DFT results

- α-quartz SiO2(0001) with 9.7 F per nm², recoil ejection of O from the surface, kick along the outward normal to the O atom, which has 2 O-Si bonds to the surface and lies 1.87 Å below the highest atom, 1.44 nm² cell at 0 K, one trajectory after a recoil of 12.62 eV: r²SCAN molecular dynamics kinetic energy of the oxygen atom's motion normal to the surface at 4.5 fs into the trajectory 10.31 eV, kinetic energy of the oxygen atom's motion normal to the surface at 9.67 fs into the trajectory 6.76 eV, kinetic energy of the oxygen atom's motion normal to the surface at 16.24 fs into the trajectory 3.57 eV, kinetic energy of the oxygen atom's motion normal to the surface at 25.05 fs into the trajectory 2.27 eV, kinetic energy of the oxygen atom's motion normal to the surface at 34.27 fs into the trajectory 1.47 eV, kinetic energy of the oxygen atom's motion normal to the surface at 48.98 fs into the trajectory 0.73 eV